DFT results

PBEsol run on Cs2SiF6 [Fm-3m] finished: electron effective mass = 0.50 m_0
WC run on SrCaS2O8 [R-3] finished: calculated electronic band gap = 6.18 eV
rev-vdW-DF2 run on Ni1 Pt2 Ta1 [Pmmn] finished: V/N = 14.6 Å3/atom
evGW0@r2SCAN run on Ca2 O4 Zr1 [I4/mmm] finished: calculated electronic band gap = 5.25 eV
vdW-DF-cx run on Mo4 Nb1 W1 [Cmmm] finished: V/N = 15.8 Å3/atom
r²SCAN run on La2Cu2PbSn [P-6m2], -0.8% biaxial strain in the (0001) plane finished: perpendicular strain ε⊥ along the (0001) normal = 0.882 %
MS-B86bl run on Fe1 Hf3 Rh2 [P4/mmm], +2.4% equibiaxial strain in (001) finished: net magnetic moment μ = 0.14 μB per atom
PET-OMAD-S (machine-learned potential) run on Nb1 O1 [Pm-3m], +0.75% [111] uniaxial strain finished: strain energy = 0.449 meV/atom, applied uniaxial stress (σ > 0 for tension) = 1.644 GPa
r²SCAN run on Ba1 Li2 Nb2 O7 [I4/mmm], at the lattice parameters of Li2SrNb2O7 finished: calculated electronic band gap = 2.05 eV
PBEsol run on S2 Sc3 Se2 [C2/m] finished: E_form = -1.84 eV per atom
r2SCAN0 run on As2 Au1 Ga3 Se2 [P-4m2] finished: calculated electronic band gap = 1.34 eV
r²SCAN run on In3 O2 Y6 [I4/mmm], +2.4% equibiaxial strain in (001), other strain components zero finished: mean nearest-neighbor separation = 2.602 Å, smallest first-neighbour distance of indium = 3.175 Å, distance from indium to the furthest atom in its first coordination sphere = 3.851 Å
PBEsol run on Mg2 Rh2 Sn1 [P-3m1] finished: E_form = -0.43 eV per atom
optB88-vdW run on Hf1 In2 Rh4 Si1 [P4/mmm] finished: average DOS within approximately ±0.2 eV of the Fermi level = 0.498 states/eV per atom
r²SCAN run on TlNiAlF6 [P312], +2.4% biaxial strain in the (0001) plane finished: electron effective mass = 5.49 m_0
HSE06+D3(BJ) run on C17H15NS4 [P1] finished: calculated minimum vertical band gap = 1.734 eV
r²SCAN run on Ga1 N4 Sc2 Y1 [P1], P1 configuration, 54% heteroatomic pairs finished: direction-averaged hole mass mh (harmonic mean) = 0.523 m_0, energy measured from that of the Cm ordering with an unlike-pair fraction of 54% = 18.60 meV/atom
r²SCAN run on Cr3Al2B2 [Cmmm] (remark: not the ground state) finished: unit-cell edge length a = 2.934 Å, unit cell dimension b = 17.12 Å, unit cell dimension c = 2.952 Å, theoretical density = 5.189 g cm⁻³, mean nearest-neighbor separation = 2.139 Å, smallest first-neighbour distance of aluminum = 2.258 Å
rev-vdW-DF2 run on Sb4 Te3 [R-3m] finished: E_form = -0.09 eV per atom
r²SCAN run on Ir1 Ru1 [Pmma] finished: E_form = -0.05 eV per atom
LDA run on Cl5 Rb2 Sb1 Se1 [I4mm] finished: calculated electronic band gap = 0.00 eV
MACE-MPA-0 (machine-learned potential) run on Co1 Mn1 Si1 [P-62m] finished: C44 = 134.9 GPa, VRH Poisson's ratio = 0.300, vL (polycrystal) = 6.179 km/s, vt (polycrystal) = 3.305 km/s, θD from elastic constants = 482.8 K
r²SCAN run on Fe4 Ga1 Ir2 Sn1 [P-4m2], at the lattice parameters of Fe4Ir2GaGe finished: bulk modulus B0 = 250 GPa
r²SCAN run on O1 Sc4 Zr1 [C2/c], +3% [100] uniaxial strain finished: V/N = 20.3 Å3/atom